Computed values

compound, symmetry, theory, remark, result
Ca2RhPdP2, Pmc21, DFT (r2SCAN), -, atomic volume 19.5 Å^3/atom
UNi2P2, No. 139, DFT (r2SCAN), -, ΔH_f -0.90 eV/atom
TlBaTeBr, No. 166, r2SCAN+rVV10, -, occupied Te 5s band centre relative to the VBM -9.57 eV; per-atom electron population of the occupied Te(5p) states 4.9; occupied Te 5p band centre relative to the VBM -0.97 eV; per-atom electron population of the occupied Br(4p) states 5.8; occupied Br 4p band centre relative to the VBM -2.95 eV
Nb2PtSe2S4, No. 12, r2SCAN+rVV10, -, per-atom electron population of the occupied Pt(5d) states 8.6; E_F-referenced center of mass of the occupied Pt 5d partial DOS -3.56 eV; per-atom electron population of the occupied Nb(4d) states 3.9; per-atom electron population of the occupied Se(4p) states 4.2; E_F-referenced center of mass of the occupied Se 4p partial DOS -3.36 eV; per-atom electron population of the occupied S(3p) states 4.4
CsCl-type LuCd, Pm-3m, DFT (r2SCAN), -, reflectivity at 450 nm 49 %; reflectivity at 550 nm 52 %; reflectivity at 633 nm 54 %; reflectivity at 650 nm 54 %
Ce(AsO4)Br, No. 12, r2SCAN shifted to the HSE06 gap, -, "theoretical absorption onset relative to the band gap 0.14 eV; lowest photon energy with direct absorption coefficient α_dir ≥ 10 μm⁻¹ 1.79 eV; linear absorption coefficient (direct transitions, 589 nm) 15 per μm; photovoltaic efficiency limit of a 0.5 μm film from direct optical transitions 28.9 %"
CuZnGe2O6, No. 15, r2SCAN+U, -, average net Bader charge per Cu atom 1.31 e; average net Bader charge per Zn atom 1.42 e; average net Bader charge per Ge atom 2.46 e; average net Bader charge per O atom -1.27 e
Li2Mn3RhO8, No. 12, r2SCAN+U, -, electron band mass 0.91 m_e
MoNi3Pt3, No. 176, DFT (r2SCAN), -, electronic density of states N(E_F) with SO coupling 0.73 per eV per atom
LaPd2Ge2, No. 139, DFT (r2SCAN), -, orbital-resolved DOS at E_F for La 5d (eV⁻¹ per La atom) 0.74; orbital-resolved DOS at E_F for La 4f (eV⁻¹ per La atom) 0.078; orbital-resolved DOS at E_F for Pd 4d (eV⁻¹ per Pd atom) 0.36; orbital-resolved DOS at E_F for Ge 4s (eV⁻¹ per Ge atom) 0.051; orbital-resolved DOS at E_F for Ge 4p (eV⁻¹ per Ge atom) 0.40
TaNiSe2, No. 14, r2SCAN+rVV10, -, atomic volume 19.3 Å^3/atom
CaPo, Fm-3m, r2SCAN+rVV10 shifted to the HSE06 gap, -, "linear absorption coefficient (direct transitions, 589 nm) 0.00 per μm; photovoltaic efficiency limit of a 0.5 μm film from direct optical transitions 9.0 %"
Tl2LaPrS4, No. 10, r2SCAN+rVV10, -, ΔH_f -1.70 eV/atom
BaCd2F7, No. 139, hybrid DFT (HSE06), -, theoretical E_g (one spin channel) 6.43 eV
La3RhC4, No. 12, DFT (r2SCAN), -, atomic volume 17.8 Å^3/atom
Ca2NiAg, No. 38, DFT (r2SCAN), -, theoretical band gap 0.00 eV
Pb2Cu(OH)2Cl3, No. 142, r2SCAN+rVV10, -, Bader volume averaged over Pb sites 23.3 Å3; Bader volume averaged over Cu sites 13.2 Å3; Bader volume averaged over O sites 14.1 Å3; Bader volume averaged over H sites 2.1 Å3; Bader volume averaged over Cl sites 28.4 Å3
SrRhAl5, No. 123, DFT (r2SCAN), -, ΔH_f -0.39 eV/atom
FrLiAmO3, No. 63, DFT (r2SCAN), -, per-atom electron population of the occupied Am(6d) states 1.4; E_F-referenced center of mass of the occupied Am 6d partial DOS -3.98 eV; per-atom electron population of the occupied Am(5f) states 6.0; E_F-referenced center of mass of the occupied Am 5f partial DOS -1.54 eV; per-atom electron population of the occupied O(2p) states 4.9; E_F-referenced center of mass of the occupied O 2p partial DOS -3.26 eV
Ni6RuPt, No. 123, DFT (r2SCAN), -, J_s 0.89 T; spin polarization at E_F -60 %
ScMgNi2, No. 225, DFT (r2SCAN), -, absorptive part of the interband relative permittivity at 0.5 eV 42; absorptive part of the interband relative permittivity at 0.75 eV 16; absorptive part of the interband relative permittivity at 1 eV 13; absorptive part of the interband relative permittivity at 1.25 eV 7.7; absorptive part of the interband relative permittivity at 1.5 eV 7.3; absorptive part of the interband relative permittivity at 2 eV 7.8
Li3Cd2PtO6, No. 12, DFT (r2SCAN), -, D(E_F) 0.35 per eV per atom
VWCr2, No. 123, DFT (r2SCAN), -, orbital-resolved DOS at E_F for V 3d (eV⁻¹ per V atom) 0.54; orbital-resolved DOS at E_F for W 5d (eV⁻¹ per W atom) 0.25; orbital-resolved DOS at E_F for Cr 3d (eV⁻¹ per Cr atom) 0.42
Ca5Mg6, No. 12, DFT (r2SCAN), -, Bader volume averaged over Ca sites 19.0 Å3; Bader volume averaged over Mg sites 40.3 Å3
FrVBr3, P63/mmc, r2SCAN+U+rVV10, -, compression modulus 19 GPa
CsTi2OSe2, No. 123, hybrid DFT (HSE06), -, largest sphere-integrated Ti moment magnitude 0.76 μ_B
ScZrCu2, P4/mmm, DFT (r2SCAN), "metallic, and in good metals electrons carry most of the heat", B/G 2.81; v_l 4.99 km s⁻¹; shear-wave speed c_s 2.45 km s⁻¹; mean sound velocity v_m 2.75 km s⁻¹; T_Debye 318 K; amorphous limit of the lattice thermal conductivity 0.83 W m⁻¹ K⁻¹
C6H4O4N2·2H2O, No. 2, r2SCAN+rVV10, -, electron DOS effective mass 3.7 m_e; electron effective density of states (Nc) at 300 K 1.8e+20 cm^-3; E_CB2 − E_CB1 1.18 eV; m_h 7.0 m_e; m_h* (DOS) 8.4 m_e; effective DOS N_v (T = 300 K) 6.1e+20 cm^-3
FeNiSi2, No. 8, DFT (r2SCAN), -, single-crystal elastic constant C44 96.9 GPa; single-crystal elastic constant C55 154 GPa; single-crystal elastic constant C66 142 GPa; single-crystal elastic constant C15 -27.7 GPa; single-crystal elastic constant C25 5.6 GPa; single-crystal elastic constant C35 -27.3 GPa
Y3Ni7Ge4, No. 12, DFT (r2SCAN), -, per-atom electron population of the occupied Y(4d) states 2.3; E_F-referenced center of mass of the occupied Y 4d partial DOS -2.89 eV; per-atom electron population of the occupied Ni(3d) states 8.9; E_F-referenced center of mass of the occupied Ni 3d partial DOS -1.92 eV; per-atom electron population of the occupied Ge(4s) states 1.4; E_F-referenced center of mass of the occupied Ge 4s partial DOS -9.34 eV
Cs3La2PuS6, No. 12, hybrid DFT (HSE06), -, theoretical minimum direct band gap 2.69 eV
NaCa2PuTe4, No. 10, r2SCAN+rVV10, -, hole effective mass along the b axis 0.29 m_e; hole band mass in a direction inclined at 7° to [100] 0.70 m_e; hole eff. mass (7° from ab-plane normal) 1.2 m_e